Calculated properties

Task: estimate the LDA result for the (111) surface of Ag in Fm-3m (9.6 Å film).
Answer: E$_{vac}$ − E$_{F}$ 4.84 eV
As measured, it has a work function of 4.48 eV ((111) face).

Task: estimate the PBE+D3(BJ) result for AgAl (11-20) in P-6m2 (5.9 Å film).
Answer: E$_{vac}$ − E$_{F}$ 4.05 eV

Task: estimate the LDA result for theta-Al$_{2}$Cu (101) (9.4 Å film).
Answer: E$_{vac}$ − E$_{F}$ 4.73 eV

Q: What does PW91 give for an ultrathin sheet of CrTa$_{3}$Te$_{8}$ (remark: not the ground state)?
A: The E$_{vac}$ − E$_{F}$ is 4.74 eV.

Q: What does PBEsol give for LaLu (11-20) in P-6m2 (10.6 Å film)?
A: The E$_{vac}$ − E$_{F}$ is 2.92 eV.

Q: What does r2SCAN give for the (11-20) surface of ZrTi2 in P-6m2 (4.7 Å film)?
A: The E$_{vac}$ − E$_{F}$ is 3.45 eV.

Q: What does PBEsol give for the (11-20) surface of CoNi in P-6m2 (7.3 Å film)?
A: The E$_{vac}$ − E$_{F}$ is 4.53 eV.

Q: What does PBEsol give for Cl$_{S}$ (next to 2 Ga and 1 In) in a sheet of Ga$_{3}$In$_{3}$S$_{2}$Se$_{4}$ (16.7% Cl)?
A: The E$_{vac}$ − E$_{F}$ is 4.13 eV.

Task: estimate the PBEsol result for ordered Hf$_{0.5}$Zr$_{0.5}$N (110) in P4/mmm (4.6 Å film).
Answer: E$_{vac}$ − E$_{F}$ 2.93 eV

Q: What does PBE give for an ultrathin sheet of Cr$_{3}$PtSe$_{8}$?
A: The E$_{vac}$ − E$_{F}$ is 5.49 eV.

Q: What does r2SCAN give for L11 CuPt (10-10) (6.3 Å film)?
A: The E$_{vac}$ − E$_{F}$ is 5.16 eV.

Q: What does PBE give for α-BW (110) (4.4 Å film)?
A: The E$_{vac}$ − E$_{F}$ is 4.57 eV.

Task: estimate the PBE result for GePtSiTi (010) in Pmc2$_{1}$ (19.6 Å film).
Answer: E$_{vac}$ − E$_{F}$ 4.77 eV

Task: estimate the LDA result for B$_{4}$MgTi (11-20) in P6/mmm (9.0 Å film).
Answer: E$_{vac}$ − E$_{F}$ 4.69 eV

Q: What does LDA give for rocksalt InN (001) (11.8 Å film) (remark: doubtful)?
A: The E$_{vac}$ − E$_{F}$ is 4.68 eV.

Task: estimate the PBEsol result for the (10-10) surface of Ti in P6/mmm (14.5 Å film).
Answer: E$_{vac}$ − E$_{F}$ 3.54 eV
As measured, Ti (hcp, P63/mmc) has a work function of 4.33 eV.

Task: estimate the r2SCAN result for NiAs-type CuSn (10-10) in P6$_{3}$/mmc (14.3 Å film).
Answer: E$_{vac}$ − E$_{F}$ 4.44 eV

Q: What does PBEsol give for BCoNi (010) in Ima2 (7.4 Å film)?
A: The E$_{vac}$ − E$_{F}$ is 4.43 eV.

Task: estimate the PBEsol result for O$_{2}$Ru (001) in P4$_{2}$/mnm (4.6 Å film).
Answer: E$_{vac}$ − E$_{F}$ 4.46 eV
When O2Ru (tetragonal, P42/mnm) is measured, the work function is 5.2 eV.

Q: What does optB88-vdW give for the (111) surface of La3Mg in Pm-3m (8.7 Å film)?
A: The E$_{vac}$ − E$_{F}$ is 2.45 eV.

Q: What does r2SCAN give for CrSi$_{2}$ (0001) in P6$_{4}$22 (6.4 Å film) (remark: doubtful)?
A: The E$_{vac}$ − E$_{F}$ is 4.23 eV.
In experiments on CrSi2 (C40, P6222), the work function is 3.9 eV.

Q: What does PBE give for the (110) surface of NaScPd2 in P4/mmm (6.8 Å film)?
A: The E$_{vac}$ − E$_{F}$ is 3.46 eV.

Task: estimate the r2SCAN result for GePbSi$_{4}$ (11-20) in P3m1 (6.1 Å film).
Answer: E$_{vac}$ − E$_{F}$ 4.64 eV

Q: What does PBE give for the (110) surface of Fe in Fm-3m (7.2 Å film) (remark: doubtful)?
A: The E$_{vac}$ − E$_{F}$ is 4.39 eV.
In experiments on Fe (phase not stated), the work function is 4.5 eV (single crystal, (110) face, stepped surface).